First-principles data

HSE06 gives a (110) film of VPd2Cu (about 8 Å thick, with Au for the outermost Cu) a work function of 4.73 eV.